Computed values

| Crystal | Space group | System | Theory | Remark | Result | experimental value |
|---|---|---|---|---|---|---|
| pyrochlore Sc2Si2O7 | Fd-3m | -1% biaxial strain in the (111) plane | LMBJ | - | theoretical E_gap 5.11 eV | - |
| KRbPdO2 | No. 12 | - | r²SCAN+D3(BJ) | - | theoretical E_gap 1.67 eV | - |
| VAl2F4 | No. 139 | - | MACE-MPA-0 (machine-learned potential) | - | cell volume per atom 18.1 Å³/atom | - |
| KRb3Br4F4 | Amm2 | - | r2SCAN meta-GGA | - | orientationally averaged electronic relative permittivity εr,∞ 2.681; long-wavelength refractive index n∞ averaged over polarisation directions 1.637 | - |
| ordered Cd0.125Hg0.375Zn0.5Se | No. 156 | - | r2SCAN meta-GGA | doubtful: the gap is so narrow that the bands may be inverted | directionally averaged hole effective mass (harmonic mean) 0.132 mₑ | - |
| TaV2 | No. 63 | - | r²SCAN+SOC | - | theoretical E_gap 0.00 eV | TaV2 (C-15, Fd-3m): band gap = 0 eV (a metal, no gap) |
| Y2PtAg | No. 225 | - | DFT-LDA | - | min. optical phonon freq. at Γ (imag. as negative) 54.06 cm-1 | - |
| TaMoCo6 | No. 187 | - | SevenNet-0 (machine-learned potential) | - | E_f -0.18 eV per atom | - |